* interstitial hydrogen near the interface between GeO2 and Ge(001), 0.1 Å into the Ge from interface 2, bonded to 1 O at charge +1, bonded to 1 O at charge -1: HSE06 (remark: one site in one model; the H stays a proton, with its electrons on the stack's own atoms) M_tot (spin) for charge state 0 1 μB, H–O bond length, the shortest bond of the H atom, in charge state 0 0.961 Å, Q(H) from IAO analysis, charge state 0 0.40 e, Hirshfeld spin on the main spin-bearing atom, Ge, q = 0 0.43 μB
* O vacancy–NH complex near the amorphous SiO2/amorphous InGaZnO4 interface (model 2), 2.3 Å into the amorphous InGaZnO4 from interface 1: HSE06 (remark: one site in one model; the passivant doesn't stay bonded at the defect; the defect moves or rebonds away from this site) M_tot (spin) for charge state +6 0.00 μB
* one Br atom on free-standing graphene with a Stone-Wales defect, at the transition state for passing through: r2SCAN+rVV10 (remark: bonds of the sheet break open) net magnetic moment 1 μB
* an In vacancy near the interface of HfO2 on In-terminated InAs(001), 3.5 Å into the InAs from interface 2, the lower cation-terminated (001) face of InAs against HfO2, at a site bonded to 4 As: HSE06 (remark: one site in one model) M_tot (spin) for charge state -3 0.00 μB, d(As–As), shortest across the vacancy in the -3 charge state 3.55 Å
* Se on Si's site near the interface of pseudomorphic Si0.75Ge0.25 on Si(001), 2.1 Å into the Si0.75Ge0.25 from interface 1, at a site bonded to 4 Si: HSE06 (remark: one site in one model) M_tot (spin) for charge state +2 0.00 μB, Se–Si bond length, the shortest bond of the Se atom, in charge state +2 2.501 Å, Q(Se) from IAO analysis, charge state +2 0.05 e
* Al on Si's site near the interface of SiO2 on the polar faces of 4H-SiC, 1.4 Å into the 4H-SiC from interface 2, the C face, (000-1), of 4H-SiC against SiO2, at a site bonded to 4 C: HSE06 (remark: one site in one model) M_tot (spin) for charge state 0 1 μB, Al–C bond length, the shortest bond of the Al atom, in charge state 0 1.940 Å, Q(Al) from IAO analysis, charge state 0 0.83 e, Hirshfeld spin on the main spin-bearing atom, C, q = 0 0.34 μB
* Ge_Ga + H near the interface of amorphous HfO2 on amorphous InGaZnO4, 2.9 Å into the amorphous InGaZnO4 from interface 1: HSE06 (remark: one site in one model) M_tot (spin) for charge state +1 1 μB, Hirshfeld spin on the main spin-bearing atom, In, q = +1 0.32 μB
* O dangling bond (backed by one Si) with added H near the interface of SiO2 on Si(001) under 1.5% biaxial tension, 5.4 Å into the amorphous SiO2 from interface 1: HSE06 (remark: one site in one model) M_tot (spin) for charge state 0 0.00 μB
* an O vacancy with added F near the interface of orthorhombic Hf0.5Zr0.5O2(100) on amorphous SiO2, 1.8 Å into the orthorhombic Hf0.5Zr0.5O2 from interface 1: HSE06 (remark: one site in one model) M_tot (spin) for charge state +1 0.00 μB, F–Hf bond length, the shortest bond of the F atom, in charge state +1 2.119 Å, Q(F) from IAO analysis, charge state +1 -0.50 e
* N_O + H near the interface of amorphous Al2O3 on amorphous InGaZn4O7, 0.3 Å into the amorphous Al2O3 from interface 1: HSE06 (remark: one site in one model) M_tot (spin) for charge state +6 0.00 μB
* O vacancy in the interfacial region of orthorhombic HfO2(100) on amorphous Al2O3, 0.8 Å into the orthorhombic HfO2 from interface 1, at a site bonded to 1 Al + 2 Hf: HSE06 (remark: one site in one model) M_tot (spin) for charge state 0 0.00 μB, shortest Al–Hf separation across the vacancy, charge state 0 2.89 Å
* an O vacancy near the interface of HfO2 on Ge(001), 1.1 Å into the amorphous HfO2 from interface 2, the lower (001) face of Ge against HfO2, at a site bonded to 1 Ge + 1 Hf: HSE06 (remark: one site in one model) M_tot (spin) for charge state 0 0.00 μB, shortest Ge–Hf separation across the vacancy, charge state 0 3.08 Å
* near-interface V_O–Cl defect in the o-HfO2(100)/a-SiO2 stack, 0.7 Å into the orthorhombic HfO2 from interface 1: HSE06 (remark: one site in one model) M_tot (spin) for charge state -1 0.00 μB, Cl–Hf bond length, the shortest bond of the Cl atom, in charge state -1 2.396 Å, Q(Cl) from IAO analysis, charge state -1 -0.15 e
* interfacial O-vacancy–NH complex at the a-HfO2/1L-WS2 interface, 1.1 Å into the amorphous HfO2 from interface 1: HSE06+D3(BJ) (remark: one site in one model; the passivant doesn't stay bonded at the defect) M_tot (spin) for charge state +2 0.00 μB
* interstitial N near the interface of amorphous HfO2 on amorphous InGaZn4O7, 0.6 Å into the amorphous HfO2 from interface 2, bonded to 3 O at charge +5, bonded to 1 Hf + 1 In + 1 O + 1 Zn at charge -1: HSE06 (remark: one site in one model; its depth differs with its charge) M_tot (spin) for charge state +2 1 μB, N–O bond length, the shortest bond of the N atom, in charge state +2 1.325 Å, Q(N) from IAO analysis, charge state +2 -0.02 e, Hirshfeld spin on the main spin-bearing atom, N, q = +2 0.56 μB
* V_O + N near the interface of a-HfO2 on a-InGa3Zn2O8, 1.4 Å into the amorphous InGa3Zn2O8 from interface 1: HSE06 (remark: one site in one model) M_tot (spin) for charge state +2 1 μB, N–O bond length, the shortest bond of the N atom, in charge state +2 1.335 Å, Q(N) from IAO analysis, charge state +2 -0.67 e, Hirshfeld spin on the main spin-bearing atom, N, q = +2 0.62 μB